Computed values

| formula | space group | theory | remark | εs |
|---|---|---|---|---|
| SrAg₂SiS₃Se | P1, triclinic | GGA-PBEsol | doubtful | 14.3 |